| Compound | System | Theory | Remark | Result |
|---|---|---|---|---|
| the reaction Ru(CH3)Cp(CO)2* → Ru(cyclo[CCHCHCHCH])(CH3)(CO)2* + H* on Ru(0001) precovered with 1.9 (Cp) per nm² | 1.59 nm² cell | rev-vdW-DF2 | this method missed its lab check on clean surfaces' barriers | activation barrier from the adsorbed reactant 0.29 eV; energy of the transition state relative to the gas-phase reactant -2.57 eV |
| reaction Ir(C2H4)2(acac)* → Ir(C2H4)2* + acac* on Ir(111) precovered with 5.6 NH per nm² | 1.61 nm² cell, acac: acetylacetonate | rev-vdW-DF2 | this method missed its lab check on clean surfaces' barriers; the layer has a lower arrangement that the search missed; the search may have missed a lower arrangement of the layer | activation barrier from the adsorbed reactant 0.47 eV; energy of the transition state relative to the gas-phase reactant -0.89 eV; energy of the transition state less that on the clean surface, both relative to the gas 1.15 eV |